{"compound": "Xe (xenon)", "space_group": "Fm3̄m, #225", "method": "HSE06+D3", "bulk modulus [GPa]": 2, "observed": "Xe (solid, Fm-3m): bulk modulus = 3.65 GPa (0 K, from data up to 2 GPa, piston displacement)"}
{"compound": "Sc₃P₂Bi", "space_group": "P6₃/mmc, #194", "method": "PET-OMat-S (machine-learned potential)", "bulk modulus [GPa]": 78}
{"compound": "Re2Ir3Zn", "space_group": "P4/mmm", "method": "MACE-MPA-0 (machine-learned potential)", "bulk modulus [GPa]": 280}
{"compound": "NbRuCo₂", "space_group": "Amm2, #38", "method": "PET-OMat-S (machine-learned potential)", "bulk modulus [GPa]": 223}
{"compound": "Ba2PdS", "space_group": "R-3m", "system": "on the lattice of Ba2PdSe", "method": "MACE-MPA-0 (machine-learned potential)", "bulk modulus [GPa]": 27}
{"compound": "Ba2MnSO6", "space_group": "P4/mmm", "method": "MACE-MPA-0 (machine-learned potential)", "remark": "not the ground state", "bulk modulus [GPa]": 107}
{"compound": "CoPd₃Ni₄", "space_group": "P4/mmm, #123", "method": "SevenNet-l3i5 (machine-learned potential)", "bulk modulus [GPa]": 191}
{"compound": "Cs2TeBr6", "space_group": "Fm-3m", "system": "on the lattice of Cs2TeI6", "method": "CHGNet 0.3.0 (machine-learned potential)", "bulk modulus [GPa]": 7}
{"compound": "Ba2Cd2AsSbF2", "space_group": "P4mm", "system": "on the lattice of Ba2Zn2AsSbF2", "method": "PET-MAD-S 1.6 (machine-learned potential)", "bulk modulus [GPa]": 64}
{"compound": "Zn5NiSe8", "space_group": "F-43m", "method": "MACE-MPA-0 (machine-learned potential)", "bulk modulus [GPa]": 61}
{"compound": "FeCo₄Cu₃", "space_group": "Pmmm, #47", "method": "PET-OMat-S (machine-learned potential)", "bulk modulus [GPa]": 172}
{"compound": "HfFe₄Cu", "space_group": "F4̄3m, #216", "method": "PET-OMat-S (machine-learned potential)", "bulk modulus [GPa]": 132}
{"compound": "HfTaAl", "space_group": "P6₃/mmc, #194", "system": "at the lattice parameters of TiTaAl", "method": "DFT-r2SCAN", "bulk modulus [GPa]": 214}
{"compound": "Fe3Pd", "space_group": "P2/m", "method": "PET-OMat-S (machine-learned potential)", "bulk modulus [GPa]": 154}
{"compound": "AgHF₂ (silver bifluoride)", "space_group": "P6₃/mmc, #194", "method": "SevenNet-0 (machine-learned potential)", "bulk modulus [GPa]": 36}
{"compound": "MgCa", "space_group": "Pm3̄m, #221", "method": "DFT-r2SCAN", "bulk modulus [GPa]": 26}
{"compound": "Fe₈Co₄GaGe₃", "space_group": "P4̄3m, #215", "method": "DFT-r2SCAN", "bulk modulus [GPa]": 180}
{"compound": "In4AlP3As2", "space_group": "I-4m2", "method": "DFT-PBEsol", "bulk modulus [GPa]": 65}
{"compound": "Ni2VTaO6", "space_group": "R3", "method": "SevenNet-l3i5 (machine-learned potential)", "bulk modulus [GPa]": 181}
{"compound": "TlSbF₆ (thallium hexafluoroantimonate)", "space_group": "R3̄, #148", "method": "DFT-PBEsol", "bulk modulus [GPa]": 17}
{"compound": "Ag₂ZnSiTe₄", "space_group": "I4̄, #82", "method": "DFT-PBEsol", "bulk modulus [GPa]": 52}
{"compound": "Rb₂NiCl₅", "space_group": "I4mm, #107", "method": "DFT-PBEsol", "bulk modulus [GPa]": 14}
{"compound": "PO₂", "space_group": "P2₁/c, #14", "method": "r2SCAN+D3(BJ)", "bulk modulus [GPa]": 39}
{"compound": "HfZr₅N₆", "space_group": "P6̄2m, #189", "system": "at the lattice parameters of HfZr₅O₆", "method": "DFT-PBEsol", "bulk modulus [GPa]": 236}
{"compound": "Sr₂NiPt₃Si₄", "space_group": "P4̄m2, #115", "method": "PET-OMat-S (machine-learned potential)", "bulk modulus [GPa]": 111}
{"compound": "PdAuSn₂", "space_group": "P3̄m1, #164", "system": "under an applied pressure of 2 GPa", "method": "DFT-PBEsol", "bulk modulus [GPa]": 118}
{"compound": "Sr₂AuP", "space_group": "R3m, #160", "system": "at the lattice parameters of Ba₂AuP", "method": "PET-OMat-S (machine-learned potential)", "bulk modulus [GPa]": 15}
{"compound": "Zr₃Ru₂Cu", "space_group": "Cmmm, #65", "method": "PET-OMat-S (machine-learned potential)", "bulk modulus [GPa]": 154}
{"compound": "Cd5ZnS4Te2", "space_group": "P3m1", "method": "GAM", "bulk modulus [GPa]": 40}
{"compound": "Sr₂BiNbO₆", "space_group": "C2/m, #12", "method": "DFT-PBEsol", "bulk modulus [GPa]": 135}
{"compound": "KBaAs", "space_group": "F4̄3m, #216", "system": "at the lattice parameters of KBaSb", "method": "PET-MAD-S 1.6+D3(BJ) (machine-learned potential)", "bulk modulus [GPa]": 13}
{"compound": "FeCu₈", "space_group": "I4/mmm, #139", "method": "SevenNet-0 (machine-learned potential)", "bulk modulus [GPa]": 132}